Calculations on heavily gallium-doped 3C-SiC (F-43m, doping concentration 1.5×10²¹ cm⁻³, 3.12% C-site substitution) (neutral dopants on a regular lattice, r2SCAN cell of the dopant-free crystal, SOC off) with HSE06 on r²SCAN geometries (remark: not checked against measurements; the valence band edge is ill-defined) yield a calculated mean energy of the lowest majority-spin Ga p level in the gap (above the valence band edge) of 0.430 eV, a calculated bottom of the lowest majority-spin Ga p level in the gap (above the valence band edge) of 0.430 eV, a calculated top of the lowest majority-spin Ga p level in the gap (above the valence band edge) of 0.430 eV, a filling of the lowest majority-spin Ga p level in the gap of 100 % and a share on Ga of the lowest majority-spin Ga p level in the gap of 32 %.